Computed values

DFT (r2SCAN) gives La2PSb in R-3m a volume of 31 Å³ per atom.

DFT (r2SCAN) gives Ge2Sn in I41/amd a volume of 27 Å³ per atom.

HSE06+D3(BJ) predicts that ZnThBr6 in C2/m has a volume of 31 Å³ per atom.

DFT (r2SCAN) gives GaAlP2 in Pmc21 a volume of 20 Å³ per atom.

DFT (PBEsol) predicts that Cs2Hg3Ti2S8 in P-1 has a volume of 27 Å³ per atom.

DFT (r2SCAN) gives CdHg2ZnTe3S in Cm a volume of 31 Å³ per atom.

SevenNet-0 (machine-learned potential) predicts that La2InGe in Amm2 has a volume of 30 Å³ per atom.

DFT (PBEsol) predicts that SrCaPt2Ga in Imm2 (ε_biax = -1.5% in the (010) plane) has a volume of 21 Å³ per atom.

hybrid DFT (HSE06) predicts that Ag2CuAl in P2/m has a volume of 16 Å³ per atom.

rev-vdW-DF2 predicts that Mg2VI6 in P-31m has a volume of 33 Å³ per atom.

DFT-LDA predicts that SiSn in P63mc (ε_biax = -1% in the (0001) plane) has a volume of 25 Å³ per atom.

BEEF-vdW gives BaPt3 in R-3m (-4.5% uniaxial strain along [11-20]) a volume of 25 Å³ per atom.